{"compound": "As3Sr2Zn2", "space_group": "C2/m", "system": "(001) plane strained biaxially by -3.6%, remaining dimensions unchanged", "method": "r²SCAN", "calculated smallest direct gap [eV]": 0.253}
{"compound": "C3H3IN2O3", "space_group": "P2_1/m", "method": "HSE06+D3(BJ)", "calculated band gap [eV]": 3.83}
{"compound": "GeNi4TiZn2", "space_group": "Immm", "method": "HSE", "remark": "doubtful: it includes the strain energy of another functional's geometry", "energy relative to the P4/mmm order with 100% unlike pairs [meV/atom]": -25.88}
{"compound": "Au3Cu7", "space_group": "C2/m", "system": "uniaxially strained by +2.4% along [100]", "method": "LDA (VWN)", "density of states within about 0.2 eV of the Fermi level [states/eV per atom]": 0.288}
{"compound": "CaLiGa3", "space_group": "I-4m2", "system": "on the lattice of CaZnGa3", "method": "GGA-PBEsol", "bulk modulus [GPa]": 55}
{"compound": "Cd3HgSTe3", "space_group": "R3m", "system": "using the Pb3HgSTe3 cell parameters", "method": "r²SCAN", "remark": "doubtful: a control may not isolate what it is meant to, or may not be quite as described", "density of states within about 0.2 eV of the Fermi level [states/eV per atom]": 0.258}
{"compound": "Cu2Mo2O7", "space_group": "P-1", "method": "HSE", "remark": "without LO-TO splitting", "top optical phonon [cm-1]": 984}
{"compound": "L10 FeNi", "space_group": "P4/mmm", "method": "GGA-PBEsol", "net moment [μB/atom]": 1.57, "experimental value": "Fe0.5Ni0.5 (alloy, Fm-3m): saturation moment per atom = 1.56 μB (single crystal, 300 K, disordered, volume magnetization)"}
{"compound": "Mg3SnY4", "space_group": "R-3m", "system": "uniaxially strained by -0.8% along [11-20]", "method": "GGA-PBEsol", "volume [Å³/atom]": 25.8}
{"compound": "Ba7Li2O40P12Sn2", "space_group": "P-1", "method": "evGW0@r2SCAN", "calculated smallest direct gap [eV]": 6.934}
{"compound": "TiSeO", "space_group": "P31", "method": "DD-r2SCANH", "calculated band gap [eV]": 2.56}
{"compound": "Cs2Se5", "space_group": "C2/m", "method": "revTPSS", "mean electron mass [m_e]": 0.45}
{"compound": "As4CaCo4Sr", "space_group": "I422", "method": "r²SCAN", "density of states within about 0.2 eV of the Fermi level [states/eV per atom]": 0.503}
{"compound": "Nb4Co3Ni", "space_group": "Amm2", "method": "HSE12s", "density of states within about 0.2 eV of the Fermi level [states/eV per atom]": 0.726}
{"compound": "GaNi2Ru", "space_group": "P4/mmm", "method": "r²SCAN", "remark": "doubtful", "net moment [μB/atom]": 0.54}
{"compound": "CuFe3", "space_group": "Cmcm", "method": "GGA-PBEsol", "net moment [μB/atom]": 1.83}